{"compound": "bare silicon (111) in the adatom and rest-atom (2×2) reconstruction", "system": "surface Si atom (bonded to 3 Si, and to Mo of the adsorbate; 1.2 Å below the adsorbate-free surface's top heavy atom) beside reacted MoO2Cl2 (split into ClMoO2 (on Si) and Cl (on Si)), coverage 0.65 per nm²", "method": "r²SCAN ΔSCF on r²SCAN+rVV10 geometries", "remark": "its lab check passed, but had no case like this; the real surface's full reconstruction is left out; other products may be lower", "Si 2p3/2 CLS in the initial-state approximation, relative to the substrate peak [eV]": -0.19}